r²SCAN run on ZrB₂/AlP (001) stack finished: interface energy = 1.47 J m-2
r²SCAN run on ZrIr₂/6H-SiC (000-1) stack finished: interface energy = 1.40 J m-2